Simulation summary

rhombohedral ZnCd4Mg2Se7 in R3m, No. 160, neutral missing Mg atom (site 1 of 2), 42-atom supercell
functional: EV93
remark: doubtful: the moment doesn't fit the electron count, so bands are partly filled on this k-mesh
net magnetic moment of the simulation cell (spin only): 1.812 Bohr magnetons
largest local spin magnetic moment μ_spin: 0.254 Bohr magnetons

tetragonal iron trigallide (FeGa3) in P4_2/mnm, No. 136, Li on the Ga site (3-fold site), 1 out of 24
functional: GGA-PBEsol
net magnetic moment of the simulation cell (spin only): 1.991 Bohr magnetons
largest local spin magnetic moment μ_spin: 1.018 Bohr magnetons

monoclinic AuRbCsP in P2_1/m, No. 11, neutral missing P atom, 32-atom supercell
functional: r2SCAN+D4
remark: doubtful: the moment doesn't fit the electron count, so bands are partly filled on this k-mesh
net magnetic moment of the simulation cell (spin only): 0.745 Bohr magnetons
largest local spin magnetic moment μ_spin: 0.035 Bohr magnetons

GaS in R-3m, Ge substituting for Ga, 1 in 14
functional: rVV10
net magnetic moment of the simulation cell (spin only): 0.923 Bohr magnetons
largest local spin magnetic moment μ_spin: 0.120 Bohr magnetons